r²SCAN gives a (100) slab of RhPt2Zn (I4/mmm) (7.7 Å slab) a total magnetic moment per atom of 0.15 μ_B/atom.
HSE gives a (110) slab of V5W4Cr (P4/mmm) (8.5 Å slab) (remark: doubtful: it includes the strain energy of another functional's geometry) a surface energy γ of 3.21 J m⁻².
HSE03 gives a (100) slab of Ti3Ag (P4/nmm) (8.6 Å slab) a computed band-gap energy of 0.00 eV.
HSE gives the S(Se) defect (3-fold site) in a sheet of HfSe3 (on 1 of 48 sublattice sites) an EA of 4.54 eV.
HSE predicts that a (100) slab of La6AgGa (I4/mmm) (5.3 Å slab) (remark: doubtful: it includes the strain energy of another functional's geometry) has a surface energy γ of 0.67 J m⁻².
HSE predicts that the Cu(Ni) defect in HfCoNi4 (F-43m) (on 1 of 16 sublattice sites) has a DOS near EF (about ±0.4 eV) of 0.387 states/eV per atom, a spin polarization around the Fermi energy of -20.88 %, a total spin magnetic moment of the cell of 11.59 μ_B and a highest spin moment of any atom of 1.919 μ_B.
MACE-MPA-0 (machine-learned potential) gives the Va(Pd)[0] defect (site 2 of 2) in ZrPd3 (I4/mmm) (32-atom simulation cell, Zr-rich chemical potentials) a formation enthalpy of 0.94 eV.
PET-OMat-S (machine-learned potential) predicts that ordered W3Se0.5S1.5 (Amm2) (remark: doubtful: it includes the strain energy of another functional's geometry) has an alloy formation enthalpy from the I4/mmm parent compounds W3S2 and W3Se2 of 0.673 meV/atom.
GGA-PBEsol predicts that the C(N) defect in Na5MoNO4 (Cmcm) (on 1 of 4 sublattice sites) has a total spin magnetic moment of the cell of 1 μ_B.
r2SCAN+SOC gives a (110) slab of ZrTaIr2 (P4/mmm) (4.2 Å slab) a computed band-gap energy of 0.00 eV.
r²SCAN gives the Au(Ti)[0] defect in TiNbAu (P4/nmm) (pure-element reservoirs, 24-atom supercell) a formation enthalpy of 0.93 eV.
GGA-PBEsol predicts that the S(N) defect (site 4 of 4) in Sc6GaN7 (C2/m) (on 1 of 21 sublattice sites) has a substitutional energy of 1.11 eV.
r²SCAN predicts that KGaH (Cm) has a unit-cell parameter a of 19.17 angstrom, a unit-cell edge length b of 14.08 angstrom and a length of lattice vector c of 13.92 angstrom.
rMS-RPBEl gives Si substituting for Pd in δ-Pd2Al3 (P-3m1) (1 in 18) a DOS near EF (about ±0.4 eV) of 0.219 states/eV per atom.
HSE gives a neutral S vacancy (site 2 of 7) in a sheet of Hf4S7Se (36-atom cell) (remark: doubtful) a total spin magnetic moment of the cell of 0.500 μ_B and a highest spin moment of any atom of 0.072 μ_B.
r2SCAN+D3(BJ) gives Al3InGa6P10 (P1) (remark: doubtful: it includes the strain energy of another functional's geometry) an E_f of -0.55 eV per atom.
r²SCAN gives La2CoPd3Ge4 (P4mm) a unit-cell parameter a of 4.338 angstrom and a length of lattice vector c of 9.928 angstrom.
HSE predicts that the Va(Te)[0] defect (site 4 of 4) in Mg2Zn5Te7 (Imm2) (pure-element reservoirs, 28-atom supercell) (remark: doubtful: it includes the strain energy of another functional's geometry) has a formation enthalpy of 3.45 eV.
LDA gives a (100) slab of Sr2Sc2Bi2S (I4/mmm) (12.2 Å slab) (remark: doubtful: it includes the strain energy of another functional's geometry) a surface energy γ of 0.85 J m⁻².
PBEsol+DMFT predicts that a (100) slab of VBiO3 (Pnma) (8.4 Å slab) has a largest screened d-shell local moment in the paramagnetic phase of 1.960 μ_B and a maximum instantaneous local moment of a d shell of 2.159 μ_B.
r2SCAN+rVV10 gives a (001) slab of Hf3CoGe2 (Pnma) (10.3 Å slab) a WF of 4.32 eV.
r²SCAN gives the Va(In)[0] defect in Ta4InC2As (P-6m2) (supercell size: 32 atoms) a mean outward relaxation of the nearest neighbours around the defect of -0.007 angstrom and a maximum change in position of a host atom of 0.062 angstrom.
MEAM (force field) gives a (110) slab of Mn4FeNi5 (C2/m) (7.7 Å slab) a surface energy γ of 1.57 J m⁻².
HSE gives a (001) slab of ε-Au3In (15.4 Å slab) a computed band-gap energy of 0.00 eV.
HSE predicts that BaAg2SnS2Se2 (C2) has a computed minimum direct energy gap of 1.726 eV.
GGA-PBEsol gives Ti5Re3 (Pmm2) a bulk modulus K of 187 GPa.
GGA-PBEsol predicts that the Pb(Si) defect in A15 Mo3Si (Pm-3n) (on 1 of 8 sublattice sites) has a substitutional energy of 3.38 eV.
EAM (force field) predicts that a (110) slab of Mg2PdAu8 (C2/m) (11.6 Å slab) has a surface energy γ of 1.01 J m⁻².
PET-OMat-S (machine-learned potential) predicts that the Va(In)[0] defect (site 2 of 4) in In4Ga3As2Sb5 (P1) (pure-element reservoirs, 28-atom supercell) has a formation enthalpy of 0.11 eV.
r²SCAN predicts that a (100) slab of Ti6RhCu (I4/mmm) (8.5 Å slab) has a surface energy γ of 1.98 J m⁻².
r2SCAN+rVV10 gives SrPb2Br6 (C2/m) a V/N of 35.5 Å³/atom.
GAM predicts that a (110) slab of CrRu5Al4 (P4/mmm) (8.4 Å slab) (remark: doubtful) has a WF of 4.62 eV.